DFT results

r2SCAN+SOC gives holes in the valence band of Ca4Te2SeS (P2/m) an absolute Seebeck coefficient S(T = 900 K) at doping level N = 1e+18 cm⁻³ of 568 uV/K, an absolute Seebeck coefficient S(T = 900 K) at doping level N = 1e+19 cm⁻³ of 373 uV/K, an absolute Seebeck coefficient S(T = 900 K) at doping level N = 1e+20 cm⁻³ of 196 uV/K and an absolute Seebeck coefficient S(T = 900 K) at doping level N = 1e+21 cm⁻³ of 84 uV/K.
r2SCAN+SOC predicts that holes in the valence band of potassium cuprate(III) (Cmcm) (remark: The undoped crystal's own electrons and holes change the coefficient by 10 μV/K or more up to 10¹⁸ per cm³ at 900 K, and the second set's often at heavier doping and lower temperature too. Those values hang on the gap, and on giving electrons and holes the same relaxation time. r2SCAN usually makes a gap too narrow. HSE06 gives these bands a gap of 2.97 eV) has an absolute Seebeck coefficient S(T = 900 K) at doping level N = 1e+18 cm⁻³ of 372 uV/K, an absolute Seebeck coefficient S(T = 900 K) at doping level N = 1e+19 cm⁻³ of 650 uV/K, an absolute Seebeck coefficient S(T = 900 K) at doping level N = 1e+20 cm⁻³ of 461 uV/K and an absolute Seebeck coefficient S(T = 900 K) at doping level N = 1e+21 cm⁻³ of 264 uV/K.
r2SCAN+SOC gives CB electrons in silver palladium tin fluoride Ag2PdSnF8 (P-1) (remark: The undoped crystal's own electrons and holes change the coefficient by 10 μV/K or more up to 10¹⁸ per cm³ at 900 K, and the second set's often at heavier doping and lower temperature too. Those values hang on the gap, and on giving electrons and holes the same relaxation time. r2SCAN usually makes a gap too narrow. HSE06 gives these bands a gap of 2.94 eV) an absolute Seebeck coefficient S(T = 900 K) at doping level N = 1e+18 cm⁻³ of -455 uV/K, an absolute Seebeck coefficient S(T = 900 K) at doping level N = 1e+19 cm⁻³ of -580 uV/K, an absolute Seebeck coefficient S(T = 900 K) at doping level N = 1e+20 cm⁻³ of -388 uV/K and an absolute Seebeck coefficient S(T = 900 K) at doping level N = 1e+21 cm⁻³ of -184 uV/K.
HSE06+SOC gives holes in the valence band of intermetallic ZrPdSn (F-43m) an absolute Seebeck coefficient S(T = 900 K) at doping level N = 1e+18 cm⁻³ of -68 uV/K, an absolute Seebeck coefficient S(T = 900 K) at doping level N = 1e+19 cm⁻³ of 298 uV/K, an absolute Seebeck coefficient S(T = 900 K) at doping level N = 1e+20 cm⁻³ of 316 uV/K and an absolute Seebeck coefficient S(T = 900 K) at doping level N = 1e+21 cm⁻³ of 142 uV/K.